Cu₂PdSc₄Mg in R3̄m, (112̄0) facet, 4.7 Å film by LDA (remark: doubtful: it includes the strain energy of another functional's geometry) => surface energy 1.5 J/m²
Mg2Sc3Hf in P4/mmm, In substituting for Mg, 1 in 8 by MACE-MPA-0 (machine-learned potential) => substitution energy -1.0 eV
Al₄Ni₂Ru₃Nb in Amm2, (010) facet, 8.4 Å film by HISS => work function 4.9 eV
Pd₅V in Cmmm, (010) facet, 17.1 Å film by r2SCAN+rVV10 => net moment 0.2 μB per atom
AgPd₄ in Immm by r²SCAN => density of states within about 0.2 eV of the Fermi level 1.598 states/eV per atom
CuSiO3 in Pmma, Ti substituting for Cu, 1 in 6 by PBEsol+DMFT (remark: not the ground state) => largest lasting moment of a d shell in the paramagnet 0.914 μB, largest instantaneous moment of a d shell 0.970 μB
Hf2Ru6C in Fm-3m by PET-OMat-S (machine-learned potential) => energy of formation -0.4 eV per atom
ordered Cd₀.₆Zn₀.₄Te in Cm, (010) facet, 4.5 Å film by r²SCAN => surface energy 0.2 J/m²
Cd₄SSeTe₂ in Amm2, Br_Se defect, 1 in 4 by GGA-PBEsol => substitution energy 0.4 eV
IrSc₂O₆ in P4₂/mnm, (001) facet, 18.7 Å film by LDA => work function 4.2 eV
PdSrP in P6₃/mmc, (112̄0) facet, 6.1 Å film by r²SCAN => density of states within about 0.2 eV of the Fermi level 0.866 states/eV per atom
MoReV₂S₈ in Pmm2, neutral Va_S defect (next to 2 Mo and 1 V), 24-atom cell by TM => density of states within about 0.4 eV of the Fermi level 0.292 states/eV per atom, spin polarisation near the Fermi level -6.47 %, net spin moment of the cell 0.876 μB, largest spin moment on one atom 0.469 μB
Cu₃MgBa₂As₄ in P4̄m2 by r²SCAN => lattice constant a 4.473 Å, lattice constant c 10.47 Å
Sc₂CF₂, neutral Vac_F defect in a sheet, 35-atom cell, from the pure elements by SevenNet-l3i5 (machine-learned potential) => defect formation energy 5.2 eV
IrCo4Ag3 in P3m1, (11-20) surface, 6.7 Å film by GGA-PBEsol => density of states within about 0.2 eV of the Fermi level 0.879 states/eV per atom, spin polarisation near the Fermi level -45.14 %, largest spin moment on one atom 1.944 μB
Zn₂Ti₃N in P4₁32, (001) facet, 6.8 Å film by GGA-PBEsol => calculated band gap 0.0 eV
B2 FeCo, Sc_Co defect, 12.5% Sc by HSE => density of states within about 0.4 eV of the Fermi level 0.307 states/eV per atom, spin polarisation near the Fermi level -19.81 %, net spin moment of the cell 35.42 μB, largest spin moment on one atom 3.215 μB
AlTa₅Si₂ in Fmmm, Pb_Al defect, 1 in 4 by BLYP => density of states within about 0.4 eV of the Fermi level 0.317 states/eV per atom
Ga₅PtRh₄ in P4/mmm by GGA-PBEsol (remark: without LO-TO splitting) => top optical phonon 241 cm⁻¹
ordered Mg₂.₅Zn₀.₅In in C2/m by GGA-PBEsol => density of states within about 0.4 eV of the Fermi level 0.379 states/eV per atom
TaIrSi in Pnma, Al substituting for Si, 1 in 8 by HSE => density of states within about 0.4 eV of the Fermi level 0.239 states/eV per atom
MnTl₂NaCl₆ in I4/m, Cd_Na defect, 1 in 5 by r²SCAN => lattice constant a 6.975 Å, lattice constant c 10.63 Å, mean distance from the doped site to its 6 nearest neighbours 2.618 Å, change in volume per atom 0.255 %
Ga₂Zn₂YSr in P3̄m1, neutral Ga_Zn defect, 24-atom cell by r²SCAN => density of states within about 0.4 eV of the Fermi level 0.349 states/eV per atom
GaPd₂SrSi in P4/nmm, (100) facet, 6.4 Å film by HSE03 => work function 3.5 eV